According to optB88-vdW, HfZrCl8 [P2] has a shear modulus (Hill average) of 9.10 GPa, a Young's modulus (Hill average) of 23.09 GPa, a highest zone-centre vibration of the computed cell of 398.6 cm⁻¹, an energy of mixing from HfCl4 and ZrCl4 in the P2/c structure of -1.994 meV/atom and a Poisson's ratio (Hill average) of 0.268.
According to PET-OMat-S (machine-learned potential), WGeSi [I4mm, No. 107] has a shear modulus (Hill average) of 138.2 GPa, a Young's modulus (Hill average) of 333.1 GPa, an elastic constant C11 of 325.8 GPa, an elastic constant C12 of 136.8 GPa, an elastic constant C13 of 91.95 GPa and an elastic constant C33 of 403.9 GPa.
At the PBE level, In3Ga2P3As2 [Imm2] shows a shear modulus (Hill average) of 33.62 GPa and a Young's modulus (Hill average) of 84.91 GPa.
At the PET-MAD-S 1.6+D3(BJ) (machine-learned potential) level, BiSbSeTe<sub>2</sub> [C2/m, No. 12] shows a shear modulus (Hill average) of 14.61 GPa, a Young's modulus (Hill average) of 36.62 GPa and a Poisson's ratio (Hill average) of 0.254.
At the PBE+D3(BJ) level, InNbP<sub>2</sub>Br<sub>2</sub> [Pm, No. 6] shows a shear modulus (Hill average) of 11.10 GPa and a Young's modulus (Hill average) of 29.08 GPa.
At the PET-OMAD-S (machine-learned potential) level, ordered Mg<sub>0.75</sub>Zn<sub>0.25</sub>SiN<sub>2</sub> [P1, No. 1] shows a shear modulus (Hill average) of 104.0 GPa, a Young's modulus (Hill average) of 260.9 GPa, a highest zone-centre vibration of the computed cell of 932.3 cm⁻¹, an energy of mixing from ZnSiN2 and MgSiN2 in the Pna21 structure of -1.289 meV/atom, a Poisson's ratio (Hill average) of 0.255 and a longitudinal speed of sound in a polycrystal of 9.418 km/s.
At the GFN1-xTB (tight binding) level, SnGeSi10 [Pm] shows a shear modulus (Hill average) of 41.08 GPa, a Young's modulus (Hill average) of 105.6 GPa, a highest zone-centre vibration of the computed cell of 469.2 cm⁻¹, an energy of mixing from GeSi5 and SnSi5 in the P21/m structure of -7.647 meV/atom, a Poisson's ratio (Hill average) of 0.286 and a Vickers hardness (empirical estimate) of 6.203 GPa.
At the PET-OMAD-S (machine-learned potential) level, Ti<sub>3</sub>CN<sub>2</sub> [Immm, No. 71] shows a shear modulus (Hill average) of 184.8 GPa, a Young's modulus (Hill average) of 452.6 GPa, a highest zone-centre vibration of the computed cell of 688.5 cm⁻¹, an energy of mixing from TiN and TiC in the Fm-3m structure of -46.77 meV/atom, a Poisson's ratio (Hill average) of 0.224 and a longitudinal speed of sound in a polycrystal of 9.841 km/s.